First-principles data

a-InGaZnO₄ (cooling rate 3 K/ps), Zn atom (bonded to 4 O at 1.95 to 2.05 Å), pristine, quenched model 7 | LAK on r2SCAN geometries (remark: such values missed their lab check; a learned potential made the glass; the sign means little, as η is near 1) | ⁶⁷Zn quadrupolar coupling constant C_Q -19.1 MHz